[DFT (PBEsol)] trigonal Al2BaO6Zr (space group P-3m1, #164): conduction-band effective mass = 1.58 m_e
[SCAN] B4CO4 (space group I-4): conduction-band effective mass = 0.54 m_e
[DFT (PBEsol)] tetragonal AgAlGa4Se8 (space group P-42m, #111): conduction-band effective mass = 0.13 m_e
[rSCAN] Al4PAs3 (space group Pmm2): conduction-band effective mass = 0.31 m_e
[DFT-LDA] monoclinic AgCuMgSe2 (space group P2/c, #13): conduction-band effective mass = 0.31 m_e
[AK13] orthorhombic ClI3MgRb2 (space group Immm, #71): conduction-band effective mass = 0.71 m_e
[DFT-LDA] Y2In2AlN5 (space group R-3m): conduction-band effective mass = 0.38 m_e
[SG4] cubic BiBr3Sr3 (space group Pm-3m, #221): conduction-band effective mass = 0.37 m_e